Task: estimate the r2SCAN+rVV10 result for the band of the antisymmetric C-H stretch of CH3 bonded to N (the higher in wavenumber of 2 such; 3 modes per cell) at the reacting site before the step O-H* + O-Hf(NEtMe)3* → (O)2Hf(NEtMe)2* + HNEtMe (earlier: Hf(NEtMe)4 binds at O-H and loses NEtMe as HNEtMe) on amorphous SiO2 with 4.1 OH per nm² (1.5 nm² cell) (remark: such values missed their lab check in r2SCAN+rVV10; one small patch, and a learned potential made the glass).
Answer: lower end of the band's harmonic frequency range 3068 cm⁻¹, ω_harm (highest mode of the band) 3102 cm⁻¹, harmonic vibrational frequency for an electric field normal to the surface 3092 cm⁻¹ and harmonic IR band position for light polarized parallel to the surface 3086 cm⁻¹